First-principles data

interstitially incorporated Na in amorphous Hf₄₁Si₁₁N₄₈, relaxation started from the biggest holes in the network, averaged over sites | DFT-r2SCAN (remark: this method missed its lab check; a learned potential made the glass; other atoms move most in some hops; single hops understate the barrier to diffusion) | lowest barrier for a single hop 1.13 eV | saddle-point solution energy of the lowest-barrier hop vs. bulk Na 1.60 eV
interstitially incorporated Pd in amorphous Cu₅₀Ta₅₀, relaxation started from the biggest holes in the network, averaged over sites | PBEsol on r2SCAN geometries (remark: the same calculation in r2SCAN missed its lab check; a learned potential made the glass; single hops understate the barrier to diffusion) | lowest barrier for a single hop 1.34 eV
an extra Pd atom in amorphous Cu50Zr50, relaxed from the largest voids, mean over sites | PBEsol on r2SCAN geometries (remark: the same calculation in r2SCAN missed its lab check; a learned potential made the glass; other atoms move most in some hops; single hops understate the barrier to diffusion) | lowest barrier for a single hop 0.67 eV
interstitially incorporated Na in amorphous TiB₂, relaxation started from the biggest holes in the network, averaged over sites | DFT-r2SCAN (remark: this method missed its lab check; a learned potential made the glass; the glass settled further at some sites; single hops understate the barrier to diffusion) | lowest barrier for a single hop 3.91 eV
interstitially incorporated K in amorphous Ru₇₀Ta₃₀, relaxation started from the biggest holes in the network, averaged over sites | RPBE on r2SCAN geometries (remark: the same calculation in r2SCAN missed its lab check; a learned potential made the glass; other atoms move most in some hops; single hops understate the barrier to diffusion) | lowest barrier for a single hop 1.69 eV
interstitially incorporated V in amorphous Ti₃₅Al₁₅N₅₀, relaxation started from the biggest holes in the network, averaged over sites | RPBE on r2SCAN geometries (remark: the same calculation in r2SCAN missed its lab check; a learned potential made the glass; a lower path may be missing; other atoms move most in some hops; single hops understate the barrier to diffusion) | lowest barrier for a single hop 1.47 eV | saddle-point solution energy of the lowest-barrier hop vs. bulk V 2.08 eV
interstitially incorporated B in amorphous Ru₇₂B₂₈, relaxation started from the biggest holes in the network, averaged over sites | PBEsol on r2SCAN geometries (remark: the same calculation in r2SCAN missed its lab check; a learned potential made the glass; single hops understate the barrier to diffusion) | lowest barrier for a single hop 1.12 eV
interstitially incorporated Pt in amorphous Ir₄₅Ta₅₅, relaxation started from the biggest holes in the network, averaged over sites | DFT-r2SCAN (remark: this method missed its lab check; a learned potential made the glass; single hops understate the barrier to diffusion) | lowest barrier for a single hop 1.40 eV
interstitially incorporated Ni in amorphous Ni₅₀Ta₅₀, relaxation started from the biggest holes in the network, averaged over sites | PBEsol on r2SCAN geometries (remark: the same calculation in r2SCAN missed its lab check; a learned potential made the glass; other atoms move most in some hops; single hops understate the barrier to diffusion) | lowest barrier for a single hop 1.36 eV
interstitially incorporated Si in amorphous Ru₄₆W₂₈N₂₆, relaxation started from the biggest holes in the network, averaged over sites | RPBE on r2SCAN geometries (remark: the same calculation in r2SCAN missed its lab check; a learned potential made the glass; the glass settled further at some sites; single hops understate the barrier to diffusion) | lowest barrier for a single hop 1.23 eV | saddle-point solution energy of the lowest-barrier hop vs. bulk Si 0.79 eV
an extra La atom in amorphous Pd80Si20, relaxed from the largest voids, mean over sites | PBEsol on r2SCAN geometries (remark: the same calculation in r2SCAN missed its lab check; a learned potential made the glass; other atoms move most in some hops; single hops understate the barrier to diffusion) | lowest barrier for a single hop 1.06 eV
an extra V atom in amorphous Zr41Si11N48, relaxed from the largest voids, mean over sites | RPBE on r2SCAN geometries (remark: the same calculation in r2SCAN missed its lab check; a learned potential made the glass; single hops understate the barrier to diffusion) | lowest barrier for a single hop 1.22 eV | saddle-point solution energy of the lowest-barrier hop vs. bulk V 1.58 eV
interstitially incorporated Nb in amorphous Ta₇₅Si₂₅, relaxation started from the biggest holes in the network, averaged over sites | RPBE on r2SCAN geometries (remark: the same calculation in r2SCAN missed its lab check; a learned potential made the glass; some hops end in hardly any well; single hops understate the barrier to diffusion) | lowest barrier for a single hop 1.69 eV | saddle-point solution energy of the lowest-barrier hop vs. bulk Nb 2.93 eV
interstitially incorporated Hf in amorphous Ti₃₅Al₁₅N₅₀, relaxation started from the biggest holes in the network, averaged over sites | PBEsol on r2SCAN geometries (remark: the same calculation in r2SCAN missed its lab check; a learned potential made the glass; other atoms move most in some hops; single hops understate the barrier to diffusion) | lowest barrier for a single hop 1.90 eV
interstitially incorporated B in amorphous W₂C, relaxation started from the biggest holes in the network, averaged over sites | RPBE on r2SCAN geometries (remark: the same calculation in r2SCAN missed its lab check; a learned potential made the glass; the glass settled further at some sites; other atoms move most in some hops; some hops end in hardly any well; single hops understate the barrier to diffusion) | lowest barrier for a single hop 0.90 eV | saddle-point solution energy of the lowest-barrier hop vs. bulk B 0.71 eV
interstitially incorporated Ag in amorphous Ni₆₀Nb₄₀, relaxation started from the biggest holes in the network, averaged over sites | RPBE on r2SCAN geometries (remark: the same calculation in r2SCAN missed its lab check; a learned potential made the glass; other atoms move most in some hops; single hops understate the barrier to diffusion) | lowest barrier for a single hop 1.63 eV